Computed values

r2SCAN meta-GGA predicts that ordered In0.5Al0.5S(001) surface (space group C2/c, No. 15) has a surface energy of 0.07 J/m². r2SCAN meta-GGA predicts that Y3Zr2Sn2Sb(110) surface (space group Cmcm, No. 63) has an adsorption energy of whole CH4 in r2SCAN of -0.08 eV.